Simulation summary

formula; space group; case; theory; remark; result
K6TiCrO7; Pc; -; PBE+U; -; largest spin moment on one atom 1.950 μB
WSTe; -; two-dimensional crystal; HSE06; doubtful; ionization potential 4.65 eV
Mg2VO4; Fd-3m; spins ferromagnetic; LDA; -; volume 10.0 Å³ per atom
monoclinic HfZr3Si3Ge; Pm; -; PBE; -; volume 17.9 Å³ per atom
HfSi2; I4/mmm; -; r²SCAN; -; "density of states within about 0.2 eV of the Fermi level 0.579 states/eV per atom; mean Fermi velocity 6.143 10⁵ m/s; energy relative to the Cmcm structure 280.2 meV/atom"
rhombohedral Nb3W3PtAl; R3; -; SevenNet-l3i5 (machine-learned potential); -; "elastic constant C44 85.14 GPa; Poisson's ratio (Hill average) 0.350; longitudinal speed of sound in a polycrystal 4.728 km/s; transverse speed of sound in a polycrystal 2.270 km/s; elastic Debye temperature 297.2 K"
AlInGa2O6; P-3m1; -; MACE-MPA-0 (machine-learned potential); -; energy of formation -2.12 eV per atom
tetragonal ordered Sc0.5Al0.5N; P4/mmm; -; PET-OMat-S (machine-learned potential); -; lowest optical phonon at the zone centre (negative if imaginary) 144.6 cm⁻¹